- AlN, complex formed by a B dopant on an Al site and a S dopant on a N site (BAl–SN), defect charge of +1: r2SCAN (remark: such values missed their lab check, which had only other elements) initial-state Al 2p core-level binding-energy shift relative to the perfect crystal, averaged over 3 atoms 2.8 Å from the defect center 0.67 eV, Al 2p E_B(defective) − E_B(pristine) in the initial-state picture for an atom 2.9 Å from the defect centre 0.83 eV, initial-state Al 2p core-level binding energy shift relative to the pristine crystal, averaged over 2 atoms at 3.1 Å from the defect center (lower value of 2 inequivalent site types at that distance) 0.56 eV, initial-state Al 2p core-level binding energy shift relative to the pristine crystal for an atom 3.1 Å from the defect center (higher value of 2 inequivalent site types at that distance) 0.66 eV, initial-state Al 2p core-level binding-energy shift relative to the perfect crystal, averaged over 2 atoms 3.5 Å from the defect center 0.41 eV, initial-state Al 2p core-level binding-energy shift relative to the perfect crystal, averaged over 2 atoms 3.7 Å from the defect center 0.36 eV
- α-Al2O3 (R-3c), complex formed by a Ga dopant on an Al site and a La dopant on an Al site (GaAl–LaAl), defect charge of 0: r2SCAN (remark: such values missed their lab check, which had only other elements) Al 2p E_B(defective) − E_B(pristine) in the initial-state picture for an atom 2.3 Å from the defect centre -0.23 eV, Al 2p E_B(defective) − E_B(pristine) in the initial-state picture for an atom 4.1 Å from the defect centre -0.01 eV, Al 2p E_B(defective) − E_B(pristine) in the initial-state picture for an atom 4.3 Å from the defect centre -0.09 eV